Computed values

1. GeSi5 in C222: DFT (r2SCAN) me* 0.33 m₀